First-principles data

bare InAs(111)B-(2×2), reaction Zn(C2H5)2(g) → ZnC2H5* + C2H5* (dissociative adsorption) at two atoms of one trimer (bare As and bare As), 1.92 nm² surface cell
functional: r²SCAN+rVV10
length of the new Zn-As bond in the product: 2.43 Å
length of the new C-As bond in the product: 1.98 Å